crystal & space group & method & average volume per atom [Å³ per atom] \\
\hline
VWSe3Te & P3m1 & HSE06+D3(BJ) & 19.9 \\